Computed values

HSE06 run on Sr2La4Al3Ti2WO18 in P-1 finished: calculated band-gap energy = 1.14 eV
r²SCAN run on MnDySi in Pnma finished: bulk modulus K = 86 GPa
r²SCAN run on AlMn3Nb3Si2 in P-62m, (10-10) slab finished: surface energy = 2.22 J m⁻²
r²SCAN run on MoAl2O5 in P-1 finished: heat of formation = -2.80 eV per atom
r²SCAN run on Sm3S4 in I-43d finished: ρ = 6.31 g/cm³, energy relative to competing phases = 54 meV per atom, DOS at the Fermi level = 0.66 per eV per atom [observed: density = 6.11 g/cm³ (pycnometry)]
HSE06 run on ZrThSe2S2 in P2/m finished: calculated E_g (direct) = 2.05 eV, calculated E_g (with SOC) = 2.00 eV
r2SCAN+rVV10 run on GeSb2Se6 in Cm finished: total magnetic moment per atom = 0.00 Bohr magnetons per atom
the learned potential PET-MAD, at its own relaxed structure and not DFT's run on Cu10Ca3N6 in Cmmm finished: volume after relaxation with a machine learning potential = 12.62 Å3/atom, ML-potential energy of formation for structures optimised with the same potential = -0.114 eV per atom, MLIP energy above competing phases (MLIP-relaxed structures) = 198 meV per atom
r2SCAN+rVV10 run on ZnSbCl7 in P-1 finished: heat of formation = -1.08 eV per atom
r²SCAN run on GaIr2OsMn4 in I-4m2 finished: ρ = 12.93 g/cm³, energy relative to competing phases = 118 meV per atom, atomisation energy per atom = 5.01 eV per atom, DOS at the Fermi level = 0.55 per eV per atom
r2SCAN+U run on Hf2GeO6 in P321 finished: heat of formation = -3.21 eV per atom
r²SCAN run on Fe2Ga3Al5 in P21 finished: heat of formation = -0.12 eV per atom
r²SCAN run on GaFeMg in Cmcm finished: total magnetic moment per atom = 0.00 Bohr magnetons per atom
r2SCAN+rVV10 run on CuMnBaAsTe in P4/nmm finished: calculated band-gap energy = 0.49 eV
r2SCAN+U run on NiLi2O2 in P-3m1, (0001) slab finished: surface energy = 0.51 J m⁻²
r²SCAN run on HfZnN in Ibam finished: ρ = 11.44 g/cm³, energy relative to competing phases = 67 meV per atom, atomisation energy per atom = 5.42 eV per atom, DOS at the Fermi level = 0.29 per eV per atom
HSE06 run on BiPo2O5F in P3m1 finished: calculated E_g (direct) = 3.33 eV
r²SCAN run on SbAsS3 in P2_1/c finished: average volume per atom = 27.3 Å3/atom
r²SCAN run on FeScGe in P-62m, (10-10) slab finished: surface energy = 1.73 J m⁻²
TASK run on P4S10 in R3c finished: calculated band-gap energy = 3.54 eV
r2SCAN+rVV10 run on Sc4Bi2Se9 in C2/m finished: ρ = 5.48 g/cm³, atomisation energy per atom = 4.51 eV per atom
r²SCAN run on Sr6O14 in C2/m finished: ρ = 4.31 g/cm³, energy relative to competing phases = 26 meV per atom, atomisation energy per atom = 4.39 eV per atom
r²SCAN run on NbMg in P2_1/m finished: heat of formation = 0.03 eV per atom
HSE06 run on K4PbO5 in P-1 finished: calculated band-gap energy = 2.38 eV
r²SCAN run on Mn2CoAlC in P4/mmm, (110) surface finished: surface energy = 2.09 J m⁻²
r²SCAN run on MoZrN2 in P6_3/mmc finished: total magnetic moment per atom = 0.00 Bohr magnetons per atom
r²SCAN run on NiBa3Te4 in Cmcm finished: average volume per atom = 38.7 Å3/atom
r²SCAN run on ScSrBrO6 in P312 finished: heat of formation = -1.58 eV per atom
r²SCAN run on Mn4NbZr in R3m finished: total magnetic moment per atom = 0.77 Bohr magnetons per atom
r2SCAN+DMFT at 600 K with a fixed double counting, paramagnetic run on Ni4Pt3 in R3 finished: paramagnetic DMFT band gap = 0.0 eV, largest instantaneous local magnetic moment along one axis from DMFT = 1.03 Bohr magnetons, maximum persistent local magnetic moment along one axis in the paramagnetic state (DMFT) = 0.30 Bohr magnetons
r2SCAN+rVV10 run on RuPS3 in C2/m finished: heat of formation = -0.34 eV per atom
diffusion Monte Carlo on cohesion (with LDA's fixed nodes) run on aluminium arsenate (AlAsO4) in Cmmm finished: cohesive energy E_coh from diffusion quantum Monte Carlo = 5.19 eV per atom